formula  system  functional  remark  piezoelectric constant d33,f of a clamped film (along its normal) [pm/V]
polar orthorhombic (Pca21) Hf<sub>0.5</sub>Zr<sub>0.5</sub>O<sub>2</sub>  ε<sub>biax</sub> = +3%, (101) film, one Hf<sub>16</sub>Zr<sub>16</sub>O<sub>64</sub> SQS, monodomain, axes: 1 long, 3 along P (P = 0 in fluorite)  r2SCAN  not checked against measurements; functionals disagree widely  -2.74